DFT results

Compound & Symmetry & Method & Largest long-lived d-shell local moment in the paramagnetic state [Bohr magnetons] & Instantaneous d-shell moment (maximum over sites) [Bohr magnetons] & m*/m_band \\
\hline
AlCoMoNi & Pmmm, #47 & PBEsol+DMFT & 0.517 & 1.783 & 1.575 \\